Simulation summary

Compound & Space group & Theory & Bulk modulus [GPa] \\
\hline
orthorhombic TiTa$_6$W$_5$ & Amm2 & r2SCAN & 233 \\
tetragonal ScNiCu$_2$ & I4/mmm & r2SCAN & 134 \\
monoclinic InAs$_2$Se$_6$ & C2/c & r²SCAN+rVV10 & 15 \\
orthorhombic Ta$_7$W$_5$ & Cmmm & r2SCAN & 244 \\